[r²SCAN] a-Te42Ge33As25 (remark: a learned potential made the glass): static relative permittivity εr = 24.012
[r²SCAN] amorphous Ta67Ge20Nb13 oxide (remark: a learned potential made the glass): static relative permittivity εr = 16.863